Simulation summary

rSCAN predicts that Hf4Nb2CN5 (P-3m1) has a density of states within about 0.4 eV of the Fermi level of 0.223 states/eV per atom.